Calculated properties

| Formula | Symmetry | System | Functional | Remark | Result |
|---|---|---|---|---|---|
| 3C-SiC | F-43m | Mn on Si's site, net spin 3 μB at charge 0 and 4 μB at charge -1 | HISS | the carrier changes its orbital on the way; such barriers missed their lab check, and real ones can be far lower | non-radiative electron-capture barrier by Marcus theory, starting from charge state 0 0.34 eV; nonradiative hole capture barrier in the Marcus approximation, charge state -1 before capture 1.43 eV |
| beta-gallium(III) oxide | - | H_i–O_i complex, net spin 1 μB at charge +2 and 0 μB at charge +1 | r²SCAN | the pair isn't bound at some charges; from an extrapolated curve; such barriers missed their lab check, and real ones can be far lower | non-radiative electron-capture barrier by Marcus theory, starting from charge state +2 0.51 eV |
| reaction Ti(CH3CH(CH3)O)4(g) + 3 [Al(CH3)2Cl]2(g) → Al3Ti(s) + 3 Al(CH3)Cl2(g) + 4 CH3CHCH2(g) + 5/3 CH3CCH(g) + 4 CO(g) + 73/6 H2(g) | - | - | optB88-vdW//rev-vdW-DF2 | this method missed its lab check, putting depositions too far uphill | E_elec(products) − E_elec(reactants) 23.35 eV; Gibbs free energy of reaction at 200 °C and 1 bar partial pressure of each gas 7.03 eV; Gibbs free energy of reaction at 300 °C and 1 bar partial pressure of each gas 4.23 eV; Gibbs free energy of reaction at 400 °C and 1 bar partial pressure of each gas 1.44 eV |
| corundum (aluminum oxide) | - | La_Al–Zn_Al complex, charge 0, spin 1/2, about C1 symmetry, nucleus: O with 2 Al at 1.87 to 1.91 Å, 1 Zn at 2.06 Å, 1 O at 2.14 Å and 1 La at 2.19 Å, 2.14 Å from the atom with the most spin | HSE | - | principal component of A(¹⁷O) with the smallest absolute value -18.5 MHz; ¹⁷O principal hyperfine coupling constant (middle by magnitude) -19.5 MHz; largest-magnitude principal value of the ¹⁷O hyperfine tensor -196 MHz; core contribution to the ¹⁷O Fermi contact term 49.4 MHz |